First-principles data

With PBE, we obtain for Zn4AlVO8 (space group P2/m, no. 10) (uniaxial [001] strain of +2.4%, laterally clamped) a strain-induced change in total energy of 3.420 meV atom⁻¹ and a uniaxial tensile stress (negative in compression) of 5.121 GPa.
Calculations on δ3-MoN ((0001)-plane biaxial strain: -1%) with MACE-MPA-0 (machine-learned potential) (remark: doubtful) yield a strain-induced change in total energy of 4.534 meV atom⁻¹ and an average in-plane stress (σxx + σyy)/2 (tensile > 0) of -8.086 GPa.
With r2SCAN, we obtain for Al3InAs4 (space group P-43m, no. 215) (uniaxial [110] strain of +1%, laterally clamped) a strain-induced change in total energy of 0.995 meV atom⁻¹ and a uniaxial tensile stress (negative in compression) of 1.312 GPa.
Calculations on Cu2Sc3GaO8 (space group R-3m, no. 166) ((11-20)-plane biaxial strain: -3%) with MACE-MPA-0 (machine-learned potential) yield a strain-induced change in total energy of 15.90 meV atom⁻¹ and an average in-plane stress (σxx + σyy)/2 (tensile > 0) of -7.205 GPa.
Calculations on GaAlWO6 (space group P-42_1m, no. 113) ((001)-plane biaxial strain: -0.5%) with PBE yield a strain-induced change in total energy of 0.822 meV atom⁻¹ and an average in-plane stress (σxx + σyy)/2 (tensile > 0) of -1.935 GPa.
Calculations on Ga4AlP2As3 (space group R3m, no. 160) ((0001)-plane biaxial strain: -1.5%) with PET-OMat-S+D3(BJ) (machine-learned potential) yield a strain-induced change in total energy of 5.121 meV atom⁻¹ and an average in-plane stress (σxx + σyy)/2 (tensile > 0) of -2.601 GPa.
Calculations on a 2D slab of InSbTe3 (biaxially strained in plane by -2%) with SevenNet-l3i5 (machine-learned potential) yield a strain-induced change in total energy of 4.556 meV atom⁻¹ and an average in-plane stress (tensile positive) of -1.163 N/m.
Calculations on CsICl2 (space group R-3m, no. 166) (+1.5% shear deformation between [0001] and [1-100]) with MACE-MPA-0 (machine-learned potential) yield a strain-induced change in total energy of 0.104 meV atom⁻¹ and a tangential stress of 0.057 GPa.